First-principles data

At the HSE06 level, the oxygen vacancy near the interface between amorphous Al2O3 and ZnO(11-20) (z = 5.3 Å into a-Al2O3 (z = 0 at interface 1), bonding neighbors: 3 Al) (remark: one site in one model) shows a net magnetic moment (spin only) in charge state +1 of 1 μB, a minimum Al–Al distance across the vacancy (q = +1) of 3.31 Å and a Hirshfeld spin population of the most spin-polarized atom, Al, charge state +1 of 0.42 μB.

According to HSE06, a Si vacancy with added 3 H near the interface of SiO2 on 4H-SiC(11-20) (4H-SiC side, 2.3 Å from interface no. 1) (remark: one site in one model) has a net magnetic moment (spin only) in charge state 0 of 1 μB and a Hirshfeld spin population of the most spin-polarized atom, C, charge state 0 of 0.56 μB.

At the HSE06 level, a Ga vacancy near the interface of SiO2 on the polar faces of GaN (3.3 Å into the GaN from interface 1 (Ga-face (0001) GaN against SiO2), site bonded to 4 N) (remark: one site in one model; the defect moves or rebonds away from this site) shows a net magnetic moment (spin only) in charge state +4 of 1 μB, a minimum N–N distance across the vacancy (q = +4) of 1.11 Å and a Hirshfeld spin population of the most spin-polarized atom, N, charge state +4 of 0.79 μB.

At the HSE06 level, interstitial-type O defect near the boundary of non-crystalline HfO2 on non-crystalline In2O3 (z = 1.4 Å into a-In2O3 (z = 0 at interface 1), bonding neighbors: q = +2, 2 In + 1 O, and q = -2, 4 In) (remark: one site in one model) shows a net magnetic moment (spin only) in charge state 0 of 0.00 μB, a shortest interatomic distance from the O atom to a bonded neighbor, O, charge state 0 of 1.451 Å and an IAO charge on the oxygen atom (q = 0) of -0.45 e.

According to HSE06, interstitial H near the interfaces of the ZrO2/SiO2/Si(001) structure (0.4 Å into amorphous ZrO2 from interface 2 = first SiO2/ZrO2 boundary, +1 state bonded to 1 O, -1 state bonded to 2 Zr) (remark: one site in one model; its depth differs with its charge) has a net magnetic moment (spin only) in charge state -1 of 0.00 μB, a shortest bond distance from the H atom, to a neighbouring Zr, charge state -1 of 1.905 Å and an IAO charge on the hydrogen atom (q = -1) of -0.21 e.

At the HSE06 level, substitutional C at one Te site next to a vacant Te site in the same Te plane of freestanding single-layer 2H-MoTe2 (remark: such sites, shapes and spins missed their lab check) shows a M_tot (spin only, q = +1) of 1 μB, a d_min(C–Mo) in charge state +1 of 1.98 Å, a net atomic charge of C from Bader analysis, charge state +1 of -1.05 e, a M_tot (spin only, q = 0) of 0.0 μB, a d_min(C–Mo) in charge state 0 of 2.01 Å and a net atomic charge of C from Bader analysis, charge state 0 of -1.02 e.

According to HSE06, an O vacancy near the interface of amorphous La2O3 on amorphous HfO2 (1.3 Å into the amorphous HfO2 from interface 1, at a site bonded to 3 Hf + 1 La) (remark: one site in one model; the defect moves or rebonds away from this site) has a net magnetic moment (spin only) in charge state +2 of 0.00 μB and a d_min(Hf-La) across the vacancy, q = +2 of 3.32 Å.

According to HSE06, interstitial O near the interfaces of the HfO2/SiO2/Si(110) structure (0.4 Å on the Si side of interface 1, the top Si(110) face under SiO2, coordinated by 2 Si at charge 0 and by 2 Si at charge -2) (remark: one site in one model) has a net magnetic moment (spin only) in charge state 0 of 0.00 μB, a shortest bond distance from the O atom, to a neighbouring Si, charge state 0 of 1.608 Å and an IAO charge on the oxygen atom (q = 0) of -0.91 e.

According to HSE06, silicon adatom on free-standing single-layer 1T-SnS2 (remark: the same atoms are lower as another defect; such sites, shapes and spins missed their lab check) has a M_tot (spin only, q = -1) of 1 μB, a d_min(Si–S) in charge state -1 of 2.12 Å, a net atomic charge of Si from Bader analysis, charge state -1 of 2.03 e, a M_tot (spin only, q = -2) of 0.0 μB, a d_min(Si–S) in charge state -2 of 2.12 Å and a net atomic charge of Si from Bader analysis, charge state -2 of 2.05 e.

At the r2SCAN level, the Rh interstitial defect in hydrogenated amorphous silicon nitride with excess Si (SiN:H, 13 at.% H) (in charge state +1, mean value across supercells) (remark: the glass is a bond-switching model) shows a M_tot (initial state of migration) of 0.0 μB, a first-neighbor distance of Rh at the starting point of the migration path of 1.62 Å and a lattice strain energy of the amorphous network before the migration jump of 4.06 eV.

According to HSE06, V_Si near the interface of SiO2 on strain-relaxed Si0.25Ge0.75(001) (2.4 Å into Si0.25Ge0.75 from interface no. 1, site having 2 Ge and 2 Si atoms as bonding partners) (remark: one site in one model) has a net magnetic moment (spin only) in charge state -2 of 0.00 μB and a minimum Si–Si distance across the vacancy (q = -2) of 2.35 Å.

According to HSE06, (V_O + F) near the interface of amorphous SiO2 with overlying orthorhombic Hf0.5Zr0.5O2(100) (at a depth of 5.7 Å in amorphous SiO2 from interface 1) (remark: one site in one model) has a net magnetic moment (spin only) in charge state +1 of 0.00 μB, a shortest bond distance from the F atom, to a neighbouring Si, charge state +1 of 1.751 Å and an IAO charge on the fluorine atom (q = +1) of -0.46 e.

At the HSE06 level, interstitial B near the interface of amorphous SiO2 on amorphous InGaZnO4 (0.6 Å into the amorphous SiO2 from interface 2, bonded to 3 O at charge +3, bonded to 3 O at charge +1) (remark: one site in one model) shows a net magnetic moment (spin only) in charge state +1 of 0.00 μB, a shortest bond distance from the B atom, to a neighbouring O, charge state +1 of 1.357 Å and an IAO charge on the boron atom (q = +1) of 0.64 e.

According to HSE06, H_i close to the Ge(001)–GeO2 boundary (2.5 Å on the Ge side of interface 2, coordinated by 1 O at charge +1 and by 1 Ge at charge -1) (remark: one site in one model) has a net magnetic moment (spin only) in charge state 0 of 1 μB, a shortest bond distance from the H atom, to a neighbouring Ge, charge state 0 of 1.529 Å, an IAO charge on the hydrogen atom (q = 0) of -0.06 e and a Hirshfeld spin population of the most spin-polarized atom, Ge, charge state 0 of 0.37 μB.

According to HSE06, an As dangling bond backed by one each of As, Ga and In, with Se in the As position, near the interface of Al2O3 on As-terminated In0.5Ga0.5As(001) (interface 2: In0.5Ga0.5As(001)/Al2O3, lower In0.5Ga0.5As face, As termination, 1.3 Å into In0.5Ga0.5As) (remark: one site in one model) has a net magnetic moment (spin only) in charge state -1 of 1 μB, a shortest bond distance from the Se atom, to a neighbouring Ga, charge state -1 of 2.445 Å, an IAO charge on the selenium atom (q = -1) of -0.28 e and a Hirshfeld spin population of the most spin-polarized atom, As, charge state -1 of 0.56 μB.

According to HSE06, H_i close to the Si(001)–Si2N2O boundary (site in a-Si2N2O at 0.4 Å from interface no. 2, coordinated by 1 N in the +1 state and by 1 N in the -1 state) (remark: one site in one model; the H stays a proton, with its electrons on the stack's own atoms) has a net magnetic moment (spin only) in charge state 0 of 1 μB, a shortest bond distance from the H atom, to a neighbouring N, charge state 0 of 1.009 Å, an IAO charge on the hydrogen atom (q = 0) of 0.32 e and a Hirshfeld spin population of the most spin-polarized atom, Si, charge state 0 of 0.41 μB.

At the HSE06-D3(BJ) on r2SCAN+rVV10 geometries level, N (one atom) on suspended graphene with a 21.8° tilt boundary of pentagons and heptagons (at the point of landing) (remark: bonds of the sheet break open) shows a net spin magnetisation of 1 μB.

At the HSE06 level, V_Ga decorated with H near the a-HfO2/a-InGaZnO4 interface (at a depth of 1.0 Å in amorphous InGaZnO4 from interface 1) (remark: one site in one model; the defect moves or rebonds away from this site) shows a net magnetic moment (spin only) in charge state -2 of 0.00 μB, a shortest bond distance from the H atom, to a neighbouring O, charge state -2 of 0.969 Å and an IAO charge on the hydrogen atom (q = -2) of 0.38 e.

At the HSE06 level, Hf-site Ga near the a-HfO2/a-InGaZn4O7 interface (z = 6.0 Å into a-HfO2 (z = 0 at interface 2), bonding neighbors: 6 O) (remark: one site in one model) shows a net magnetic moment (spin only) in charge state +2 of 1 μB, a shortest bond distance from the Ga atom, to a neighbouring O, charge state +2 of 1.914 Å, an IAO charge on the gallium atom (q = +2) of 1.06 e and a Hirshfeld spin population of the most spin-polarized atom, O, charge state +2 of 0.48 μB.

At the HSE06 level, an O vacancy near the interface of HfO2 on GaAs(110) (0.0 Å into the GaAs from interface 1, the upper (110) face of GaAs against HfO2, at a site bonded to 1 Ga + 1 Hf) (remark: one site in one model) shows a net magnetic moment (spin only) in charge state +1 of 1 μB, a d_min(Ga-Hf) across the vacancy, q = +1 of 3.44 Å and a Hirshfeld spin population of the most spin-polarized atom, Ga, charge state +1 of 0.32 μB.

According to HSE06, C on O's site with added H near the interface of amorphous Al2O3 on β-Ga2O3(-201) (0.8 Å into the β-Ga2O3 from interface 1) (remark: one site in one model; the passivant doesn't stay bonded at the defect) has a net magnetic moment (spin only) in charge state +3 of 0.00 μB.

At the HSE06 level, interstitial H near the interface of HfO2/SiO2 on Si0.75Ge0.25(001) strained to Si (0.6 Å into the Si0.75Ge0.25 from interface 1, the upper (001) face of Si0.75Ge0.25 against SiO2, bonded to 2 Si at charge +1, bonded to 1 Si at charge -1) (remark: one site in one model; its rebonding leaves an atom further out short of a bond) shows a net magnetic moment (spin only) in charge state -1 of 0.00 μB, a shortest bond distance from the H atom, to a neighbouring Si, charge state -1 of 1.526 Å and an IAO charge on the hydrogen atom (q = -1) of -0.16 e.

According to HSE06, a regular Si-Si bond with added NH near the interface of Si4O5N2 on Si(001) (at a depth of 0.1 Å in amorphous Si4O5N2 from interface 2) (remark: one site in one model) has a net magnetic moment (spin only) in charge state +1 of 1 μB and a Hirshfeld spin population of the most spin-polarized atom, Si, charge state +1 of 0.37 μB.

At the rev-vdW-DF2 on r2SCAN+rVV10 geometries level, one H atom on free-standing monolayer 1H-MoS2 with O in place of one S of the upper face (landed via the lower side) shows a net spin magnetisation of 1 μB.